Compound  Case  Theory  Remark  Trap depth Ec − Et (+1/−1) [eV]
F on O's site in amorphous InGaZnO4 of low density (5.24 g/cm³)  at an O site originally bonded to Zn at 1.99 Å, Zn at 2.00 Å, In at 2.05 Å, In at 2.16 Å  DFT-HSE06  a learned potential made the glass; not checked against measurements; one site in one model; the ion has left its site, so it's more like an interstitial near a neutral vacancy  -0.20